Simulation summary

## Pca2_1 Hf0.5Zr0.5O2 (001) slab in vacuum (6 cation layers), polar axis c, Hf and Zr in alternate planes, 1×2 cell, with 2 × (OH⁻ added on the positive face and H⁺ added on the negative face), doped with 1 Sr for Hf and 1 O vacancy per 53 Å² cell, dopants in the outermost cation layer at the polarization's negative face
one-shot HSE06 on r2SCAN+rVV10 orbitals and geometries results
remark: the same calculation in r2SCAN+rVV10 missed its lab check; the doped film is only metastable with the dopants in the middle
segregation energy from the film's middle (negative if favorable): -1.391 eV per Sr